Computed values

LiYZrO4 (#36); r2SCAN; calculated minimum direct band gap 3.83 eV
LaMnFeS4 (I222); r2SCAN; calculated minimum direct band gap 0.82 eV
orthorhombic antiperovskite Ca3AsN; r²SCANh; calculated minimum direct band gap 1.79 eV; mass per unit volume 3.26 g/cc; energy relative to competing phases -136 meV per atom
RbNa2BP2 (#139); HSE06; calculated minimum direct band gap 2.60 eV